Simulation summary

TiV₂WN₂ (titanium vanadium tungsten nitride) (space group Imm2); HSE06; near-Fermi-level density of states (DOS, window half-width ≈ 0.2 eV): 0.474 states/eV per atom
Cd4HgSe5 (space group R3m), (11-20) surface, 8.6 Å film; HSEsol; electron affinity χ: 4.31 eV
AlSiO₃, (101̄0) thin film, film thickness ~8 Å, plane indexed on the ordered lattice; r2SCAN; electron affinity χ: 1.76 eV
TaCrAlC (space group P63mc), (10-10) surface, 12.9 Å film; HSE06; calculated VBM–CBM gap: 0.00 eV